First-principles data

crystal	symmetry	case	theory	result
CuBO2	I-4m2	temperature: 300, grain: 20	DFT-r2SCAN	lattice thermal conductivity along the most conductive direction at room temperature (BTE, r2SCAN) 116.95 W/(m·K); average lattice thermal conductivity κ_L at room temperature without isotope scattering (Boltzmann transport equation, r2SCAN) 102.10 W/(m·K); four-phonon scattering rate of heat-carrying phonons normalized to their total rate at room temperature (Boltzmann equation, r2SCAN functional) 13.4 %; MFP below which phonons contribute 50% of κ_lat at room temperature (r²SCAN, BTE) 66.0 nm; lattice thermal conductivity κ_a at room temperature from r2SCAN BTE calculations 116.95 W/(m·K); lattice thermal conductivity along the b axis at room temperature (BTE, r2SCAN) 116.95 W/(m·K)
BaAgP	P6_3/mmc	temperature: 300	r²SCAN+rVV10	lattice thermal conductivity along the most conductive direction at room temperature (BTE, r2SCAN) 4.39 W/(m·K); average lattice thermal conductivity κ_L at room temperature without isotope scattering (Boltzmann transport equation, r2SCAN) 4.38 W/(m·K); four-phonon scattering rate of heat-carrying phonons normalized to their total rate at room temperature (Boltzmann equation, r2SCAN functional) 12.6 %; MFP below which phonons contribute 50% of κ_lat at room temperature (r²SCAN, BTE) 22.3 nm; lattice thermal conductivity κ_a at room temperature from r2SCAN BTE calculations 4.30 W/(m·K); lattice thermal conductivity along the b axis at room temperature (BTE, r2SCAN) 4.30 W/(m·K)
BiRhS	P2_13	temperature: 300	r²SCAN+rVV10	lattice thermal conductivity along the most conductive direction at room temperature (BTE, r2SCAN) 29.63 W/(m·K); average lattice thermal conductivity κ_L at room temperature without isotope scattering (Boltzmann transport equation, r2SCAN) 29.67 W/(m·K); four-phonon scattering rate of heat-carrying phonons normalized to their total rate at room temperature (Boltzmann equation, r2SCAN functional) 6.0 %; MFP below which phonons contribute 50% of κ_lat at room temperature (r²SCAN, BTE) 460.0 nm; lattice thermal conductivity κ_a at room temperature from r2SCAN BTE calculations 29.63 W/(m·K); lattice thermal conductivity along the b axis at room temperature (BTE, r2SCAN) 29.63 W/(m·K)
BaSiO3 (barium metasilicate)	P6_3/mmc	temperature: 300	DFT-r2SCAN	lattice thermal conductivity along the most conductive direction at room temperature (BTE, r2SCAN) 45.67 W/(m·K); average lattice thermal conductivity κ_L at room temperature without isotope scattering (Boltzmann transport equation, r2SCAN) 18.07 W/(m·K); four-phonon scattering rate of heat-carrying phonons normalized to their total rate at room temperature (Boltzmann equation, r2SCAN functional) 9.4 %; MFP below which phonons contribute 50% of κ_lat at room temperature (r²SCAN, BTE) 37.3 nm; lattice thermal conductivity κ_a at room temperature from r2SCAN BTE calculations 4.00 W/(m·K); lattice thermal conductivity along the b axis at room temperature (BTE, r2SCAN) 4.00 W/(m·K)
NaBiTeSe	R-3m	-	r²SCAN+rVV10	lattice thermal conductivity along the most conductive direction at room temperature (BTE, r2SCAN) 1.38 W/(m·K)
Cu2SiS3	Cmc21	-	DFT-r2SCAN	lattice thermal conductivity along the most conductive direction at room temperature (BTE, r2SCAN) 6.30 W/(m·K)
PbSb2O6-type CaSb2O6	P-31m	temperature: 300	DFT-r2SCAN	lattice thermal conductivity along the most conductive direction at room temperature (BTE, r2SCAN) 16.67 W/(m·K); average lattice thermal conductivity κ_L at room temperature without isotope scattering (Boltzmann transport equation, r2SCAN) 13.31 W/(m·K); four-phonon scattering rate of heat-carrying phonons normalized to their total rate at room temperature (Boltzmann equation, r2SCAN functional) 3.9 %; MFP below which phonons contribute 50% of κ_lat at room temperature (r²SCAN, BTE) 45.3 nm; lattice thermal conductivity κ_a at room temperature from r2SCAN BTE calculations 16.67 W/(m·K); lattice thermal conductivity along the b axis at room temperature (BTE, r2SCAN) 16.67 W/(m·K)
ZnPtO2	P4_2/mmc	temperature: 300	DFT-r2SCAN	lattice thermal conductivity along the most conductive direction at room temperature (BTE, r2SCAN) 39.53 W/(m·K); average lattice thermal conductivity κ_L at room temperature without isotope scattering (Boltzmann transport equation, r2SCAN) 32.38 W/(m·K); four-phonon scattering rate of heat-carrying phonons normalized to their total rate at room temperature (Boltzmann equation, r2SCAN functional) 9.0 %; MFP below which phonons contribute 50% of κ_lat at room temperature (r²SCAN, BTE) 67.2 nm; lattice thermal conductivity κ_a at room temperature from r2SCAN BTE calculations 39.53 W/(m·K); lattice thermal conductivity along the b axis at room temperature (BTE, r2SCAN) 39.53 W/(m·K)
CsHgSbTe3	Pbca	-	DFT-r2SCAN	lattice thermal conductivity along the most conductive direction at room temperature (BTE, r2SCAN) 0.42 W/(m·K)
Zn2PN3	Cmc21	temperature: 300	DFT-r2SCAN	lattice thermal conductivity along the most conductive direction at room temperature (BTE, r2SCAN) 34.01 W/(m·K); average lattice thermal conductivity κ_L at room temperature without isotope scattering (Boltzmann transport equation, r2SCAN) 31.50 W/(m·K); four-phonon scattering rate of heat-carrying phonons normalized to their total rate at room temperature (Boltzmann equation, r2SCAN functional) 5.1 %; MFP below which phonons contribute 50% of κ_lat at room temperature (r²SCAN, BTE) 331.0 nm; lattice thermal conductivity κ_a at room temperature from r2SCAN BTE calculations 28.55 W/(m·K); lattice thermal conductivity along the b axis at room temperature (BTE, r2SCAN) 27.67 W/(m·K)
LiIn2PTe2	I-4m2	temperature: 300	r²SCAN+rVV10	lattice thermal conductivity along the most conductive direction at room temperature (BTE, r2SCAN) 9.86 W/(m·K); average lattice thermal conductivity κ_L at room temperature without isotope scattering (Boltzmann transport equation, r2SCAN) 7.83 W/(m·K); four-phonon scattering rate of heat-carrying phonons normalized to their total rate at room temperature (Boltzmann equation, r2SCAN functional) 25.6 %; MFP below which phonons contribute 50% of κ_lat at room temperature (r²SCAN, BTE) 85.2 nm; lattice thermal conductivity κ_a at room temperature from r2SCAN BTE calculations 9.86 W/(m·K); lattice thermal conductivity along the b axis at room temperature (BTE, r2SCAN) 9.86 W/(m·K)
ScTa3S6	P6_322	temperature: 300	DFT-r2SCAN	lattice thermal conductivity along the most conductive direction at room temperature (BTE, r2SCAN) 28.91 W/(m·K); average lattice thermal conductivity κ_L at room temperature without isotope scattering (Boltzmann transport equation, r2SCAN) 22.23 W/(m·K); four-phonon scattering rate of heat-carrying phonons normalized to their total rate at room temperature (Boltzmann equation, r2SCAN functional) 3.1 %; MFP below which phonons contribute 50% of κ_lat at room temperature (r²SCAN, BTE) 128.1 nm; lattice thermal conductivity κ_a at room temperature from r2SCAN BTE calculations 28.91 W/(m·K); lattice thermal conductivity along the b axis at room temperature (BTE, r2SCAN) 28.91 W/(m·K)
YGeTe3	Cmc2_1	temperature: 300	r²SCAN+rVV10	lattice thermal conductivity along the most conductive direction at room temperature (BTE, r2SCAN) 3.88 W/(m·K); average lattice thermal conductivity κ_L at room temperature without isotope scattering (Boltzmann transport equation, r2SCAN) 2.91 W/(m·K); four-phonon scattering rate of heat-carrying phonons normalized to their total rate at room temperature (Boltzmann equation, r2SCAN functional) 8.4 %; MFP below which phonons contribute 50% of κ_lat at room temperature (r²SCAN, BTE) 70.1 nm; lattice thermal conductivity κ_a at room temperature from r2SCAN BTE calculations 3.79 W/(m·K); lattice thermal conductivity along the b axis at room temperature (BTE, r2SCAN) 3.88 W/(m·K)
CuAu-ordered GaAlN2	P-4m2	temperature: 300, grain: 20	DFT-r2SCAN	lattice thermal conductivity along the most conductive direction at room temperature (BTE, r2SCAN) 158.41 W/(m·K); average lattice thermal conductivity κ_L at room temperature without isotope scattering (Boltzmann transport equation, r2SCAN) 154.72 W/(m·K); four-phonon scattering rate of heat-carrying phonons normalized to their total rate at room temperature (Boltzmann equation, r2SCAN functional) 2.1 %; MFP below which phonons contribute 50% of κ_lat at room temperature (r²SCAN, BTE) 326.1 nm; lattice thermal conductivity κ_a at room temperature from r2SCAN BTE calculations 158.41 W/(m·K); lattice thermal conductivity along the b axis at room temperature (BTE, r2SCAN) 158.41 W/(m·K)
Cd5OS4	I-4m2	-	DFT-r2SCAN	lattice thermal conductivity along the most conductive direction at room temperature (BTE, r2SCAN) 6.67 W/(m·K); average lattice thermal conductivity κ_L at room temperature without isotope scattering (Boltzmann transport equation, r2SCAN) 6.04 W/(m·K); four-phonon scattering rate of heat-carrying phonons normalized to their total rate at room temperature (Boltzmann equation, r2SCAN functional) 29.1 %; MFP below which phonons contribute 50% of κ_lat at room temperature (r²SCAN, BTE) 63.4 nm; lattice thermal conductivity κ_a at room temperature from r2SCAN BTE calculations 6.67 W/(m·K); lattice thermal conductivity along the b axis at room temperature (BTE, r2SCAN) 6.67 W/(m·K)
rock-salt lead(II) telluride	Fm-3m	-	r²SCAN+rVV10	lattice thermal conductivity along the most conductive direction at room temperature (BTE, r2SCAN) 1.77 W/(m·K)